DFT results

* AlH2(N,N'-dimethylacetamidinato) on the (111) surface of iridium, Me-amd: N,N'-dimethylacetamidinate: rev-vdW-DF2 (remark: this method missed its lab check on binding energies; a bond is so stretched that an adsorbate may be little more than its pieces) harmonic Gibbs free energy of adsorption at 10 Pa and 200 °C -2.78 eV, harmonic Gibbs free energy of adsorption at 10 Pa and 300 °C -2.51 eV, harmonic Gibbs free energy of adsorption at 10 Pa and 400 °C -2.24 eV
* adsorbed RuCl3 on Ru(0001): optB88-vdW//rev-vdW-DF2 (remark: the same calculation in rev-vdW-DF2 missed its lab check on binding energies; some starts fell apart, so it may be short-lived) harmonic Gibbs free energy of adsorption at 10 Pa and 200 °C -3.74 eV, harmonic Gibbs free energy of adsorption at 10 Pa and 300 °C -3.46 eV, harmonic Gibbs free energy of adsorption at 10 Pa and 400 °C -3.18 eV
* BH2Cl adsorbed on Rh(211): RPBE//rev-vdW-DF2 (remark: the same calculation in rev-vdW-DF2 missed its lab check on binding energies) harmonic Gibbs free energy of adsorption at 10 Pa and 200 °C -0.39 eV, harmonic Gibbs free energy of adsorption at 10 Pa and 300 °C -0.13 eV, harmonic Gibbs free energy of adsorption at 10 Pa and 400 °C 0.12 eV
* Al(C2H5)3 adsorbed on Al-terminated γ-TiAl(110): rev-vdW-DF2 (remark: this method missed its lab check on binding energies; some starts fell apart, so it may be short-lived) harmonic Gibbs free energy of adsorption at 10 Pa and 200 °C 0.32 eV, harmonic Gibbs free energy of adsorption at 10 Pa and 300 °C 0.62 eV, harmonic Gibbs free energy of adsorption at 10 Pa and 400 °C 0.92 eV
* CH3Br on Si-terminated TaSi2(10-12): rev-vdW-DF2 (remark: this method missed its lab check on binding energies) harmonic Gibbs free energy of adsorption at 10 Pa and 200 °C 0.68 eV, harmonic Gibbs free energy of adsorption at 10 Pa and 300 °C 0.89 eV, harmonic Gibbs free energy of adsorption at 10 Pa and 400 °C 1.11 eV
* HN(CH3)2 adsorbate on an ε-TaN(10-11) slab with N termination: RPBE//rev-vdW-DF2 (remark: the same calculation in rev-vdW-DF2 missed its lab check on binding energies) harmonic Gibbs free energy of adsorption at 10 Pa and 200 °C 0.18 eV, harmonic Gibbs free energy of adsorption at 10 Pa and 300 °C 0.43 eV, harmonic Gibbs free energy of adsorption at 10 Pa and 400 °C 0.68 eV
* Al(N(CH3)2)I2/Al3Sc(111) (Al/Sc-terminated): RPBE//rev-vdW-DF2 (remark: the same calculation in rev-vdW-DF2 missed its lab check on binding energies) harmonic Gibbs free energy of adsorption at 10 Pa and 200 °C 0.44 eV, harmonic Gibbs free energy of adsorption at 10 Pa and 300 °C 0.72 eV, harmonic Gibbs free energy of adsorption at 10 Pa and 400 °C 1.00 eV
* CH3CH(CH3)CH(CH3)CH3 on Al-terminated RuAl(100): r2SCAN+rVV10//rev-vdW-DF2 (remark: the same calculation in rev-vdW-DF2 missed its lab check on binding energies) harmonic Gibbs free energy of adsorption at 10 Pa and 200 °C 0.64 eV, harmonic Gibbs free energy of adsorption at 10 Pa and 300 °C 0.87 eV, harmonic Gibbs free energy of adsorption at 10 Pa and 400 °C 1.10 eV
* adsorbed CH2CO on Mo(321): rev-vdW-DF2 (remark: this method missed its lab check on binding energies) harmonic Gibbs free energy of adsorption at 10 Pa and 200 °C -1.67 eV, harmonic Gibbs free energy of adsorption at 10 Pa and 300 °C -1.39 eV, harmonic Gibbs free energy of adsorption at 10 Pa and 400 °C -1.11 eV
* Al(CH3)F2 adsorbed on Al/Ni-terminated NiAl(110): r2SCAN+rVV10//rev-vdW-DF2 (remark: the same calculation in rev-vdW-DF2 missed its lab check on binding energies) harmonic Gibbs free energy of adsorption at 10 Pa and 200 °C -0.71 eV, harmonic Gibbs free energy of adsorption at 10 Pa and 300 °C -0.44 eV, harmonic Gibbs free energy of adsorption at 10 Pa and 400 °C -0.17 eV
* adsorbed cyclo[C(CH3)CH2CH2CH2CH] on the Si-terminated PtSi(011) surface (axes b < a < c): optB88-vdW//rev-vdW-DF2 (remark: the same calculation in rev-vdW-DF2 missed its lab check on binding energies) harmonic Gibbs free energy of adsorption at 10 Pa and 200 °C -0.38 eV, harmonic Gibbs free energy of adsorption at 10 Pa and 300 °C -0.09 eV, harmonic Gibbs free energy of adsorption at 10 Pa and 400 °C 0.19 eV
* WCl6 surface species on an WSi2(112) slab (tetragonal, Si-terminated): RPBE//rev-vdW-DF2 (remark: the same calculation in rev-vdW-DF2 missed its lab check on binding energies; some starts fell apart, so it may be short-lived) harmonic Gibbs free energy of adsorption at 10 Pa and 200 °C -0.08 eV, harmonic Gibbs free energy of adsorption at 10 Pa and 300 °C 0.15 eV, harmonic Gibbs free energy of adsorption at 10 Pa and 400 °C 0.39 eV